compound & case & theory & remark & result \\
\hline
H interstitial defect in amorphous InGaZnO$_4$, cooling rate = 270 K/ps & 168-atom cell, configuration 8, Fermi energy at the conduction band edge, ½H$_2$ reference & HISS & a learned potential made the glass; the activation energy is too high, to judge by measurements & ΔE$_f$(min) + ΔE$_m$(long-range) for charge state +1 0.36 eV \\
amorphous In-Ga oxide (In:Ga = 1:5) & O atom (bonded to 1 In and 2 Ga; 2.72 Å from the defect) at interstitial H (charge -1; as H on metal; nearest metals In at 1.8 Å, Ga at 2.5 Å, Ga at 2.7 Å, Ga at 2.9 Å and Ga at 3.0 Å) & LAK on r2SCAN geometries & such values missed their lab check; a learned potential made the glass; usually not the lowest form at this charge; the sign means little, as η is near 1 & ¹⁷O C_Q 4.56 MHz \\
(0001)-oriented wurtzite Al$_{0.86}$B$_{0.14}$N between short-circuited nitrogen-terminated TiN(111) electrodes & 8 cation planes thick, ordered alloy with zigzag chains of the rarer cation, rock-salt TiN strained to fit the film, single domain, at the interface that the polarization points away from & r2SCAN+rVV10 & not checked against measurements; an electrode reconstructed; an interface reacted & surface density of contacts between the film's Al and the electrode's Ti 10.8 per nm²; d$_{min}$(Al_film–Ti_electrode) 2.66 angstrom; interatomic distance averaged over Al(film)···Ti(electrode) contacts 3.01 angstrom \\
amorphous SiO$_2$ surface with 4.1 OH groups per nm² & band of the O-H stretch of OH bonded to Hf (the higher in wavenumber of 2 such; one mode per cell) at the reacting site after the step O-H* + O-Hf(OH)3* → (O)2Hf(OH)2* + H2O (earlier: HfCl4 binds at O-H and loses Cl as HCl, then H2O replaces the grafted group's Cl with OH, releasing HCl (three times)), in-plane cell area of 1.5 nm² & r2SCAN+rVV10 & one small patch, and a learned potential made the glass; the product may have lower forms & average bond length for the stretching mode 0.955 angstrom; Cartesian spring constant between the bonded atoms along the internuclear axis 53.2 eV/Å² \\